r²SCAN predicts that SrCu₂Ga in R3̄m, No. 166 has an enthalpy of formation of -0.28 eV per atom.

r²SCAN gives K₂MoI₄O₁₄ in C2/c, No. 15 an enthalpy of formation of -0.98 eV per atom.

r²SCAN+rVV10 predicts that K₂TlGdI₆ in C2, No. 5 has an enthalpy of formation of -1.44 eV per atom.

r²SCAN+rVV10 predicts that Rb2BeSnTe4 in Fddd has an enthalpy of formation of -0.68 eV per atom.

r²SCAN predicts that HfTi₄Zn₅ in P4/mmm, No. 123 has an enthalpy of formation of -0.23 eV per atom.

r²SCAN predicts that ScMg₃Cu₈ in R3m, No. 160 has an enthalpy of formation of -0.17 eV per atom.

r²SCAN predicts that Ba4Pd3 in R-3m has an enthalpy of formation of -0.49 eV per atom.

r²SCAN predicts that La₂RuIn in Amm2, No. 38 has an enthalpy of formation of -0.43 eV per atom.

r²SCAN predicts that Ta₃Ru₄Al in P4/mmm, No. 123 has an enthalpy of formation of -0.55 eV per atom.

r²SCAN predicts that HfTi₅C₃ in C2/m, No. 12 has an enthalpy of formation of -0.70 eV per atom.

r²SCAN gives Ca₅Rh₂Ag₂ in Cmce, No. 64 an enthalpy of formation of -0.29 eV per atom.

r²SCAN gives Sc₃TiCo₈ in R3m, No. 160 an enthalpy of formation of -0.25 eV per atom.

r²SCAN predicts that MgAg₆In in P4/mmm, No. 123 has an enthalpy of formation of -0.09 eV per atom.

r²SCAN gives VCr₅Rh₆ in Immm, No. 71 an enthalpy of formation of -0.20 eV per atom.

r²SCAN gives K₃Np(PO₄)₂ in P2₁/m, No. 11 an enthalpy of formation of -2.75 eV per atom.

r²SCAN gives Mn₂NiAl₃ in P4/mmm, No. 123 an enthalpy of formation of -0.43 eV per atom.